First-principles data

1. VMoN$_2$ (No. 187), (11$\bar{2}$0)-oriented surface, 8.4-Å-thick slab: r2SCAN+D3(BJ)-ATM surface energy 3.03 J/m2
2. LaIrRhAs$_2$ (No. 67), silicon replacing arsenic (Si$_{\mathrm{As}}$) (4-fold site), 1/12 substitution: r2SCAN+SOC (remark: doubtful: it includes the strain energy of another functional's geometry) substitution energy -0.43 eV
3. Ba$_2$PrSbO$_6$ (No. 148), (10$\bar{1}$0)-oriented surface, 3.5-Å-thick slab: DFT-PBEsol surface energy 0.91 J/m2
4. La$_3$AgAl$_3$Ge$_2$ (No. 189): DFT-HSE06 calculated band gap 0.00 eV
5. Ti2RhNiSb2 (R3m): optB88-vdW density of states within about 0.4 eV of the Fermi level 0.990 states/eV per atom
6. Hf$_4$Sb$_2$AsP, (11$\bar{2}$0) slab, t ≈ 8 Å, outermost P atoms replaced with N: DFT-PBEsol mean distance to the nearest neighbour 2.508 Å, height between the outermost atoms 6.251 Å, distance from a replaced site to the nearest atom of the rest of the film 2.112 Å
7. CaAu$_4$Al$_8$Si (No. 99), silver replacing gold (Ag$_{\mathrm{Au}}$) (site 4 of 4), 1/8 substitution: r2SCAN+SOC (remark: doubtful: it includes the strain energy of another functional's geometry) substitution energy 1.31 eV
8. SrZrO3 (Pnma), Ta substituting for Zr, 1 in 8: DFT-HSE06 (remark: doubtful: it includes the strain energy of another functional's geometry) substitution energy 3.04 eV
9. CaLaCuTe$_3$ (No. 11), (010)-oriented surface, 8.6-Å-thick slab: r2SCAN+rVV10 ionization potential 4.72 eV
10. GaB$_3$N$_4$ (No. 215): PBEsol+D3 Vickers hardness (empirical estimate) 34.50 GPa, longitudinal speed of sound in a polycrystal 11.74 km/s, transverse speed of sound in a polycrystal 7.080 km/s, elastic Debye temperature 1207 K
11. RbMgBi (P4/nmm), Se substituting for Bi, 1 in 8: DFT-HSE06 calculated widest gap near the Fermi level 0.708 eV, calculated gap between filled and empty levels 0.000 eV
12. Au$_2$Cu$_3$ (No. 166), neutral copper monovacancy (V$_{\mathrm{Cu}}$), Cu-rich environment, 35 atoms per supercell: DFT-HSE06 (remark: doubtful: it includes the strain energy of another functional's geometry) formation energy 0.40 eV
13. AsP3Se6 (Cm): r2SCAN+D3(BJ) formation energy 0.01 eV/atom
14. Ta$_3$V$_2$N$_5$ (No. 187), neutral tantalum monovacancy (v$_{\mathrm{Ta}}$) (site 1 of 2), supercell of 40 atoms: HISS density of states within about 0.4 eV of the Fermi level 0.113 states/eV per atom
15. Al$_3$AsSb$_2$ (No. 186): DFT-PBEsol calculated widest gap near the Fermi level 0.302 eV, calculated gap between filled and empty levels 0.302 eV
16. HfZrPtAu (P4mm): OFR2 volume 18.7 Å³/atom
17. Pd$_5$Ni$_7$ (No. 12), (100)-oriented surface, 17.5-Å-thick slab: DFT-r2SCAN surface energy 1.72 J/m2
18. TiSnS2Se2 (P-3m1), neutral Se vacancy, 54-atom cell, from the pure elements: HSE06+D3(BJ) (remark: doubtful: it includes the strain energy of another functional's geometry) formation energy 2.13 eV
19. ilmenite-type SnTiO3 (R-3), sheet, 1 layer: r2SCAN+rVV10 formation energy -2.56 eV/atom
20. TiMo$_2$Ge$_6$ (No. 21), neutral molybdenum monovacancy (V$_{\mathrm{Mo}}$), supercell of 36 atoms: r2SCAN+SOC density of states within about 0.4 eV of the Fermi level 0.385 states/eV per atom
21. Cd$_3$ZnSTe$_3$ (No. 160), (11$\bar{2}$0)-oriented surface, 4.4-Å-thick slab: DFT-PBEsol surface energy 0.23 J/m2
22. delafossite LaCuO2 (R-3m), Ge substituting for Cu, 1 in 8: DFT-PBEsol substitution energy 0.27 eV
23. magnesium hexafluorotitanate (No. 148), gold replacing magnesium (Au$_{\mathrm{Mg}}$), 1/4 substitution: DFT-PBEsol net spin moment of the cell 1 μB, largest spin moment on one atom 0.636 μB
24. CsCl-type AgCd, lithium replacing silver (Li$_{\mathrm{Ag}}$), 6.25% Li substitution: DFT-r2SCAN density of states within about 0.4 eV of the Fermi level 0.250 states/eV per atom
25. Sc$_3$RuGa$_2$Al$_3$ (No. 189), (10$\bar{1}$0)-oriented surface, 11.4-Å-thick slab: HSEsol (remark: doubtful: it includes the strain energy of another functional's geometry) surface energy 1.78 J/m2
26. NiVO4 (C2/m), (001) surface, 18.0 Å film: DFT-HSE06 (remark: doubtful: it includes the strain energy of another functional's geometry) surface energy 0.26 J/m2
27. KHO (No. 14), (010)-oriented surface, 7.9-Å-thick slab: optB88-vdW (remark: doubtful: it includes the strain energy of another functional's geometry) surface energy 0.58 J/m2
28. Au$_2$Ag$_{12}$In$_5$, (100) slab, thickness t ≈ 13 Å (ordered-cell indices): DFT-PBEsol density of states within about 0.2 eV of the Fermi level 0.357 states/eV per atom
29. In$_2$CoNiSb$_2$ (No. 160), (11$\bar{2}$0)-oriented surface, 4.3-Å-thick slab: vdW-DF-C09 (remark: doubtful: it includes the strain energy of another functional's geometry) surface energy 1.10 J/m2
30. TaCoNiAl (No. 216), (110)-oriented surface, 6.3-Å-thick slab: EAM (force field) surface energy 1.56 J/m2
31. InAl2Ga2P3As2 (Cm): DFT-HSE06 mean distance from Al to its 4 nearest neighbours 2.412 Å, mean distance from Ga to its 4 nearest neighbours 2.417 Å
32. Ba$_3$HfTiMnO$_9$ (No. 156): LDA+U magnetic moment 0.20 μB/atom